{"compound": "copper vanadium selenide", "space_group": "P-43m, No. 215", "system": "temperature: 300, bands: hse06, carriers: electrons, doping: 19", "method": "phonons at Γ and the response to a field (r2SCAN)", "static permittivity, as AMSET was given it": 8.2, "polar phonon's effective energy [meV]": 23}
{"compound": "AlB2-type yttrium diboride", "method": "anisotropic Eliashberg theory in r2SCAN", "superconducting temperature by anisotropic Eliashberg theory in r2SCAN, with any correction for spin-orbit coupling [K]": 1.1}
{"compound": "LiAuGe", "space_group": "P63/mmc", "method": "PBEsol with the coupling to phonons", "Sommerfeld coefficient γ [mJ/(mol K²)]": 3.32}
{"compound": "Aurivillius-phase Bi₂W₂O₉", "space_group": "Pbcn, No. 60", "method": "DFT-HSE06", "theoretical band gap [eV]": 3.59, "observed": "Bi2W2O9 (aurivillius-like): band gap = 3.0 eV"}
{"compound": "Sr₂LaY₂Se₄I₂", "space_group": "P3m1, No. 156", "method": "r2SCAN+rVV10", "lowest plasma frequency of any direction [eV]": 0.17, "highest plasma frequency of any direction [eV]": 3.55, "plasma frequency along a [eV]": 3.55, "plasma frequency along b [eV]": 3.55, "plasma frequency along c [eV]": 0.17, "root-mean-square Fermi velocity [10⁵ m/s]": 5.27}
{"compound": "La₃MgS₄", "space_group": "R-3m, No. 166", "method": "DFT-r2SCAN", "density [g/cm³]": 5.00, "energy above competing phases [meV/atom]": 81, "cohesive energy [eV/atom]": 5.32, "states at Fermi level [per eV per atom]": 0.46}
{"compound": "orthorhombic strontium stannate", "space_group": "Pnma, No. 62", "method": "MPB, on r2SCAN with the gap of HSE06", "shortest wavelength at which a waveguide's dispersion is anomalous [nm]": 657}
{"compound": "nitrogen(III) fluoride", "space_group": "I-43m, No. 217", "method": "BSE on r2SCAN", "linear dichroism of the F K edge [Mb]": 0.00, "depth of the F K edge's first peak under the conduction band by the Bethe-Salpeter equation [eV]": 8.8}